Calculations on Ru4CoAl5 (P4/mmm) (with the lattice vectors of Cu4CoAl5) with DFT-r2SCAN yield a ⟨dNN⟩ of 2.531 Å and a d_avg (Ru site to first-shell neighbours) of 2.652 Å.
With DFT-r2SCAN, we obtain for Rh2Mg3 (P-3m1) (with the lattice vectors of Rh2In3) a ⟨dNN⟩ of 2.672 Å and a d_avg (Mg site to first-shell neighbours) of 2.929 Å.
With DFT-PBEsol, we obtain for FeCo2Ni (I-4m2) ((001) biaxial strain, ε∥ = +1.6%, ε⊥ = 0) a ⟨dNN⟩ of 2.479 Å, a shortest Ni nearest-neighbour distance of 2.479 Å and a longest center-to-vertex distance in the Ni coordination polyhedron of 2.509 Å.
Calculations on Rb2Al2PbSn (P4mm) (+6.75% shear strain between [110] and [001]) with DFT-r2SCAN yield a ⟨dNN⟩ of 3.098 Å, a shortest Al nearest-neighbour distance of 2.842 Å and a longest center-to-vertex distance in the Al coordination polyhedron of 2.930 Å.
With DFT-r2SCAN, we obtain for PbHfSiO5 (C2/c) (+1.5% biaxial strain in the (100) plane, other dimensions held) a ⟨dNN⟩ of 1.828 Å, a shortest O nearest-neighbour distance of 1.640 Å and a longest center-to-vertex distance in the O coordination polyhedron of 2.019 Å.
Calculations on Hf4SnS7Se3 (P3m1) (+2.4% strain along the [11-20] axis, no transverse cell relaxation) with HSE06+D3 yield a ⟨dNN⟩ of 2.561 Å, a shortest Se nearest-neighbour distance of 2.651 Å and a longest center-to-vertex distance in the Se coordination polyhedron of 2.675 Å.
With DFT-r2SCAN, we obtain for Ru2RhNi2Ga5 (R-3m) (+1% uniaxial strain along [0001], other dimensions held) a ⟨dNN⟩ of 2.528 Å, a shortest Ga nearest-neighbour distance of 2.500 Å and a longest center-to-vertex distance in the Ga coordination polyhedron of 3.004 Å.
With r2SCAN+D3(BJ), we obtain for C6H8O4 (P1) (at 4 GPa) a ⟨dNN⟩ of 1.092 Å, a shortest O nearest-neighbour distance of 0.974 Å and a longest center-to-vertex distance in the O coordination polyhedron of 1.435 Å.
With DFT-r2SCAN, we obtain for D023 Pd3In (+1.5% strain along the [001] axis, no transverse cell relaxation) a ⟨dNN⟩ of 2.817 Å, a shortest In nearest-neighbour distance of 2.823 Å and a longest center-to-vertex distance in the In coordination polyhedron of 2.891 Å.
With DFT-r2SCAN, we obtain for Re3Ir (Pm-3m) (with the lattice vectors of Mn3Ir) a ⟨dNN⟩ of 2.773 Å and an average nearest-neighbor distance at the 12-coordinate Re site of 2.773 Å.
Calculations on MoNi3Ag4 (R3m) (with the lattice vectors of CoNi3Ag4) with DFT-PBEsol yield a ⟨dNN⟩ of 2.565 Å and an average nearest-neighbor distance at the 12-coordinate Mo site of 2.772 Å.
With DFT-r2SCAN, we obtain for Hf4InAl (Cmmm) (on the lattice of Hf4InSn) a ⟨dNN⟩ of 3.029 Å and an average nearest-neighbor distance at the 14-coordinate Al site of 3.240 Å.
With DFT-HSE06, we obtain for IrBiS (P213) (-3.6% uniaxial strain along [001], other dimensions held) a ⟨dNN⟩ of 2.457 Å, a shortest S nearest-neighbour distance of 2.392 Å and a longest center-to-vertex distance in the S coordination polyhedron of 2.587 Å.
Calculations on GeSn4S7Se3 (P3m1) (with the lattice vectors of ZrSn4S7Se3) with r2SCAN+rVV10 yield a ⟨dNN⟩ of 2.591 Å and an average nearest-neighbor distance at the 6-coordinate Ge site of 2.552 Å.
With DFT-PBEsol, we obtain for FeCSi (C2/m) (with the lattice vectors of FeBSi) a ⟨dNN⟩ of 1.902 Å and a d_avg (C site to first-shell neighbours) of 1.507 Å.
With DFT-r2SCAN, we obtain for Cu3SbSe4 (I-42m) (+2% strain along the [001] axis, no transverse cell relaxation) a ⟨dNN⟩ of 2.443 Å, a shortest Se nearest-neighbour distance of 2.416 Å and a longest center-to-vertex distance in the Se coordination polyhedron of 2.624 Å.